First-principles data

- Al$_3$Mo$_2$Cu (P4/mmm), -1% biaxial strain in the (001) plane: PET-OMAD-S (machine-learned potential) strain-induced change in total energy 2.080 meV per atom, mean in-plane stress σ$_∥$ (positive = tensile) -2.246 GPa